DFT results

Crystal & Case & Functional & Remark & ⁶⁷Zn quadrupolar coupling constant C_Q [MHz] \\
\hline
a-InGaZnO$_{4}$ (low density, 5.53 g/cc) & Zn atom (bonded to 4 O at 1.87 to 2.06 Å), defect-free quenched configuration #1 & HSE06 on r2SCAN geometries & such values missed their lab check; a learned potential made the glass & 22.9 \\